Calculated properties

Task: estimate the RPBE result for Ir (fcc) sigma-3 (111)[1-10] symmetric tilt grain boundary containing F (one impurity atom per 0.77 nm²) (remark: only its sign in r2SCAN was checked against measurements).
Answer: Rice-Wang ΔW_sep per solute, most favorable free-surface site on either side of the fracture (< 0 embrittling) -4.06 eV

Task: estimate the scalar-relativistic r2SCAN result for an isolated pair of neutral Si and P atoms (lowest electronic state found, the interaction energy over the bare nuclei's repulsion) (remark: not checked against measurements).
Answer: screening function χ at an internuclear separation of 1.5 Å 0.00136, screening function χ at an internuclear separation of 1.6 Å -0.000157 and screening function χ at an internuclear separation of 1.8 Å -0.00188

Q: What does PBEsol on r2SCAN+rVV10 geometries give for a shorted SrRuO3(001)/BaTiO3(001)/SrRuO3(001) MFM stack (tetragonal P4mm ferroelectric, SrO electrode termination) (17 cation planes thick, ending in TiO2, cubic perovskite SrRuO3 strained to fit the film, abrupt single-domain model, with Al in place of all the outermost cations at its top interface, polarized toward the top interface) (remark: the same calculation in HSE06 missed its lab check; sensitive to spin)?
A: The electron Schottky barrier height with polarization pointing away from the interface is 0.99 eV, the n-type SBH (polarization into the interface) is 0.97 eV, the p-type SBH (polarization away from the interface) is 0.84 eV and the Φ_p (P pointing toward the interface) is 0.86 eV.

Task: estimate the r2SCAN+rVV10 result for the reaction C2H5* → C2H5(g) (desorption of a radical) at a surface As atom on otherwise clean GaAs(001)-c(4×4)β (a neighbouring As bears nothing, the dimer is the middle one of its block, 1.28 nm² cell).
Answer: length of the As-C bond before it breaks 1.97 Å

Task: estimate the PBEsol on HSE06 geometries result for the N–C complex (N_O–C_O) in baddeleyite-type hafnium oxide (charge 0, spin 1/2, on the O site with 4 Hf at a mean 2.20 Å and the O site with 3 Hf at a mean 2.08 Å, about C1 symmetry, nucleus: O with 3 Hf at 2.02 to 2.14 Å, 3.1 Å from the atom with the most spin) (remark: this charge is never the stable one).
Answer: isotropic part of the ¹⁷O hyperfine tensor -3.33 MHz, ¹⁷O dipolar hyperfine coupling T (A∥ = a_iso + 2T) -1.85 MHz, ¹⁷O quadrupole coupling constant -0.72 MHz and site spin magnetisation (Voronoi-cell integration) 0.018 electrons

Q: What does PBE0-D3(BJ)//ωB97X-D3(BJ) give for the MoCl3 + S⁻ channel of DEA to gaseous MoSCl3 (remark: not checked against measurements)?
A: The 0 K thermochemical limit for the reaction is 1.89 eV.

Q: What does PBEsol + transition-state theory with r2SCAN vibrations give for substitutional Al on the La sublattice paired with a single La vacancy in Al2La in #227 (remark: the same calculation in r2SCAN missed its lab check on diffusion in compounds)?
A: The log10 of the defect diffusion coefficient in cm²/s at 300 °C is -13.3.

Q: What does transition-state theory on optB88-vdW//r2SCAN+rVV10 (no better than guessing on published processes) give for the initial uptake of tricarbonyl(trimethylenemethane)ruthenium after the inhibitor trimethoxy(propyl)silane (100 Pa; a full layer wherever it stays) on Ru(0001) (bare) versus SiOCH, represented by methylated amorphous SiO2 with 2.8 Si–CH3 and 1.4 OH per nm² (precursor supplied at 10 Pa) (remark: r2SCAN+rVV10 missed its lab check on sticking probabilities; first steps on ideal surfaces, not a film's selectivity; one patch of a glass that a learned potential made; the limits are for a further step that takes 1 s or no time; the slab may have a lower form; this approach missed its lab check on selectivity; uptake on Ru(0001) may be too high; uptake on SiOCH may be too low)?
A: The lower limit of log10 of the uptake-rate ratio Ru(0001)/SiOCH at 250 °C is 0.1, the lower limit of log10 of the uptake-rate ratio Ru(0001)/SiOCH at 350 °C is 0.0, the upper bound on log10 of the uptake-rate ratio, Ru(0001) to SiOCH, at 250 °C is 1.7 and the upper bound on log10 of the uptake-rate ratio, Ru(0001) to SiOCH, at 350 °C is 3.5.

Task: estimate the r2SCAN ΔSCF on HSE06 geometries result for a Si atom (bonded to 4 O at 1.61 to 1.63 Å; 5.8 Å into the amorphous SiO2 from the interface) in a stack of SiO2/Si3N4 interface (remark: atoms' shifts narrowly missed their lab check; one small model of the interface; the frozen core made Si's shifts 12% too large in test molecules; includes this model's interface dipole).
Answer: Si 2p binding energy shift relative to the average inside the amorphous Si3N4 1.72 eV

Q: What does rev-vdW-DF2//r2SCAN+rVV10 give for atomic Cl adsorbed on fluorinated rutile GeO2(110), with 5.6 terminal F and 5.6 bridging F per nm² (coverage of 0.93 nm⁻²) (remark: not checked against measurements; depends on the slab's thickness)?
A: The adsorbate binding energy E_b (more negative = stronger binding) is -0.18 eV and the E(adsorbate/surface) − E(surface) − ½E(Cl2) is 1.23 eV.

Task: estimate the r2SCAN on r2SCAN+rVV10 geometries result for a surface Zr atom (bonded to 6 O, and to Cl of the adsorbate; 1.6 Å below the adsorbate-free surface's top heavy atom; one of 2 alike) beside reacted Si(nPr)Cl3 (split into C3H7Cl2Si (on O and Zr) and Cl (on Zr)) on hydroxylated monoclinic ZrO2(-111) surface (4.5 bridging OH/nm²) (surface coverage 0.75 nm⁻²) (remark: other products may be lower).
Answer: ground-state partial charge on Zr from Bader analysis 2.62 e, net Bader charge of the core-ionized zirconium atom, core-hole charge included 2.67 e and max–min spread in initial-state Zr 3d5/2 chemical shifts among like atoms 0.33 eV

Q: What does ωB97M-V//ωB97X-D3(BJ) give for the I⁻ + CClBrI dissociation channel of isolated CClBrI2⁻ (remark: not checked against measurements)?
A: The reaction energy for dissociation at 0 K is 0.47 eV.

Task: estimate the B2GP-PLYP-D3(BJ)//ωB97X-D3(BJ) result for the gas-phase dissociation BCl2(acac) → BCl2 + acac (acac: acetylacetonato) (remark: not checked against measurements).
Answer: BDE(0 K) 5.78 eV

Task: estimate the HSE06 on r2SCAN geometries result for an O atom (bonded to 3 In and 1 Zn; 2.68 Å from the defect) at an O vacancy holding two H (charge 0; as two H on metals; the missing O was bonded to 4 In and 1 Zn; nearest metals Zn at 1.7 Å, In at 2.4 Å, In at 2.6 Å, In at 2.7 Å and In at 2.7 Å) in amorphous oxide of In and Zn in the atomic ratio 5:1 (remark: such values missed their lab check; a learned potential made the glass).
Answer: ¹⁷O NMR quadrupolar coupling parameter C_Q 1.98 MHz

Q: What does CCSD(T)//ωB97X-D3(BJ) give for gaseous FeF(CO) (name: carbonylfluoroiron) (remark: not checked against measurements; not a one-electron transition, so may not be a spectrum's first strong band)?
A: The vertical IE is 8.72 eV.

Task: estimate the HSE result for a vacancy of Al next to a vacancy of O in alpha-Al2O3 in R-3c (in its lowest form at each charge) (remark: the supercell may bias an open shell's anisotropy; not checked against measurements).
Answer: strain derivative of the defect formation energy, dE_f/dε, for biaxial tension in the (001) plane, q = +1, E_F at the VBM -24 meV/%, rate of change of the formation energy with uniaxial-stress tensile strain along [100], q = +1, Fermi energy at the valence band edge, lowest value over orientations -43 meV/% and formation energy change per unit tensile strain under [100] uniaxial stress, highest value over orientations, q = +1, E_F at the valence band maximum 21 meV/%

Q: What does PBEsol ΔSCF on r2SCAN+rVV10 geometries give for a C atom (in CH3AlCl; bonded to 3 H and Al) of the adsorbed product of the step N-H* + AlMe2Cl → N-AlMeCl* + CH4 on (0001) face of beta-Si3N4 bearing 6.0 NH2 and 6.0 NH species per square nanometre (surface coverage 0.67 nm⁻²) (remark: not checked against measurements; the product may have lower forms)?
A: The C 1s core-level shift with respect to C bound to 3 H and Al in gaseous dimethylaluminum chloride is -2.56 eV.

Q: What does r²SCAN give for Cu(Ti) Σ11 (332)/[1-10] symmetric tilt grain boundary, fcc Cu host with Ti at the boundary (one impurity atom per 1.20 nm²) (remark: not checked against measurements)?
A: The segregation energy to the free surface, referenced to a substitutional solute in bulk Cu, without solute migration to another surface site after cleavage (negative favours segregation) is 0.12 eV.

Task: estimate the LAK on r2SCAN geometries result for a Zn atom (neighbours O at 1.96, 1.96, 2.14, 2.25 and 2.45 Å; H at 2.00 Å; nearest metal Zn at 2.74 Å; 2.0 Å from the defect) at interstitial H (charge 0; as H on metal; nearest metals Zn at 1.7 Å, Zn at 2.0 Å, Zn at 2.2 Å, Zn at 2.7 Å and Zn at 2.8 Å) in amorphous oxide of In and Zn in the atomic ratio 1:3 (remark: a learned potential made the glass; the structure isn't a minimum in HSE06; this form is never the stable one in HSE06).
Answer: l = 0 component of the spin population in the atom's PAW augmentation sphere -0.006 electrons, p-orbital spin population in the atom's PAW sphere -0.001 electrons and d-orbital spin population in the atom's PAW sphere 0.015 electrons

Task: estimate the HSE result for a vacancy of Si in HfSiO4 in I41/amd (charge +1, spin 3/2, about Cs symmetry, nucleus: Hf with 8 O at 2.11 to 2.22 Å, 4.63 Å from the atom with the most spin) (remark: this charge is never the stable one; a lower, rearranged state exists; the state is in doubt; the ground state is unsure).
Answer: site spin magnetisation (Voronoi-cell integration) -0.013 electrons, p-orbital spin population in the atom's PAW sphere -0.001 electrons and d-orbital spin population in the atom's PAW sphere -0.013 electrons

Task: estimate the rev-vdW-DF2 on r2SCAN+rVV10 geometries result for one Ar atom in TiO2 glass (at one supercell's bottleneck, with a closest Ar–Ti contact of 2.50 Å and its centre 1.16 Å from the nearest atom of the empty host) (remark: not checked against measurements; a learned potential made the glass; bonds of the glass change; the gas only turns or shifts at the saddle; the barrier is only a lower bound for its path; a lower path may be missing).
Answer: bottleneck energy of the easiest permeation path through the glass, relative to the permeant in vacuum 4.40 eV and overall diffusion barrier along the optimal minimum-energy path (MEP) through the glass, referenced to the lowest-energy site 3.36 eV

Q: What does scalar-relativistic Hartree-Fock give for the Ni–Ga pair (neutral atoms, isolated) (lowest unrestricted SCF solution located) (remark: unlike r2SCAN's)?
A: The net number of unpaired electrons at 0.25 Å is 3, the net number of unpaired electrons at 1.1 Å is 3, the net number of unpaired electrons at 1.2 Å is 3, the net number of unpaired electrons at 1.3 Å is 3, the net number of unpaired electrons at 1.4 Å is 3 and the net number of unpaired electrons at 1.5 Å is 3.

Task: estimate the harmonic transition-state theory on RPBE//rev-vdW-DF2 result for the reaction Ta((CH3)3CN)(N(CH3)2)3* + H* → Ta((CH3)3CN)(N(CH3)2)2* + HN(CH3)2* on Al-terminated Al3Ta(110).
Answer: log10 of the forward reaction rate per site in s⁻¹ at unit coverages and 200 °C 4.6, log10 of the forward reaction rate per site in s⁻¹ at unit coverages and 300 °C 6.3, log10 of the forward reaction rate per site in s⁻¹ at unit coverages and 400 °C 7.6 and log₁₀(k_−1/s⁻¹), reverse step, per site with θ = 1 for each reacting adsorbate, T = 300 °C -5.3

Q: What does LDA on r2SCAN+rVV10 geometries give for a free-standing (100) film of 6 cation layers cut from α-PbO2-type (Pbcn) SnO2 (indexed on a 4.7 × 5.7 × 5.2 Å cell, with 2 HF taken up on each face per 30 Å² cell) (remark: not checked against measurements; sensitive to the arrangement of H)?
A: The absolute difference in E_vac between the top and bottom surfaces is 0.00 eV.